## monoclinic Ti₂Te₃ in No. 12, (100) surface plane, 6.0 Å thick film
LDA results
remark: doubtful: it includes the strain energy of another functional's geometry
surface energy: 0.28 J m⁻²